1. C diffusion along the Σ13 (320)[001] symmetric tilt grain boundary in fcc Cu: r2SCAN (remark: this method missed its lab check) segregation energy relative to the most stable site in bulk Cu (negative = favourable) -0.70 eV